compound & case & method & remark & reaction energy per added molecule from 0 to 0.8 per nm² [eV] \\
\hline
amorphous HfO$_{2}$ with 6.7 OH/nm² & inhibitor layer of (dimethylamino)dimethyl(octyl)silane (bound by SiMe2(nOct)(NMe2) + H* → SiC10H23* + C2H7N), 1.19 nm² supercell & ωB97M-V//r²SCAN+rVV10 & r2SCAN+rVV10 missed its lab check on layers' densities and losses; one patch of a glass that a learned potential made; sensitive to the site; this layer may not form & -1.89 \\